{"compound": "ZrPdAgSn", "space_group": "F-43m", "method": "MS2", "density of states within about 0.2 eV of the Fermi energy [states/eV per atom]": 0.363, "Fermi velocity averaged over the Fermi surface [10⁵ m/s]": 6.413}
{"compound": "BaIn2O2", "space_group": "I41/amd", "method": "mTASK", "density of states within about 0.2 eV of the Fermi energy [states/eV per atom]": 0.497}